Simulation summary

β-Ga2O3 in C2/m, Ca on Ga's site next to Cl on O's site, charge +1, spin 1/2, on the O site with 3 Ga at a mean 1.91 Å and the Ga site with 6 O at a mean 2.00 Å, about C1 symmetry, nucleus: Ca with 5 O at 2.11 to 2.36 Å and 1 Cl at 2.55 Å, part of the defect, 2.36 Å from the atom with the most spin / r2SCAN on HSE06 geometries (remark: the isotropic part lacks core polarization) / isotropic hyperfine coupling constant a_iso of ⁴³Ca 2.69 MHz / anisotropic ⁴³Ca hyperfine constant b (A∥ = a + 2b) -0.14 MHz
alpha-Al₂O₃, Ca_Al-Hf_Al complex, charge +1, spin 1/2, about C1 symmetry, nucleus: Ca with 6 O at 2.06 to 2.41 Å, part of the defect, 4.07 Å from the atom with the most spin / PBEsol on HSE06 geometries (remark: the isotropic part lacks core polarization) / isotropic hyperfine coupling constant a_iso of ⁴³Ca -5.02 MHz / anisotropic ⁴³Ca hyperfine constant b (A∥ = a + 2b) -4.20 MHz
AlN, Ca_Al-O_N complex, charge +1, spin 1/2, about C1 symmetry, nucleus: Ca with 4 N at 2.16 to 2.86 Å and 1 O at 2.20 Å, part of the defect, 2.22 Å from the atom with the most spin / DD-PBE0 on HSE06 geometries (remark: the isotropic part lacks core polarization) / isotropic hyperfine coupling constant a_iso of ⁴³Ca -24.1 MHz / anisotropic ⁴³Ca hyperfine constant b (A∥ = a + 2b) -7.28 MHz
monoclinic ZrO₂ in P2₁/c, Ca_Zr-N_O complex, charge +2, spin 1/2, on the O site with 3 Zr at a mean 2.09 Å, about C1 symmetry, nucleus: Ca with 6 O at 2.17 to 2.37 Å and 1 N at 2.94 Å, part of the defect, 2.94 Å from the atom with the most spin / PBEsol on HSE06 geometries (remark: the isotropic part lacks core polarization) / isotropic hyperfine coupling constant a_iso of ⁴³Ca 0.51 MHz / anisotropic ⁴³Ca hyperfine constant b (A∥ = a + 2b) -0.16 MHz
monoclinic HfO2 in P21/c, Ca on Hf's site next to Si on Hf's site, charge -1, spin 1/2, about C1 symmetry, nucleus: Ca with 7 O at 2.19 to 2.78 Å, part of the defect, 2.78 Å from the atom with the most spin / r2SCAN on HSE06 geometries (remark: this charge is never the stable one; the isotropic part lacks core polarization) / isotropic hyperfine coupling constant a_iso of ⁴³Ca -1.71 MHz / anisotropic ⁴³Ca hyperfine constant b (A∥ = a + 2b) -0.48 MHz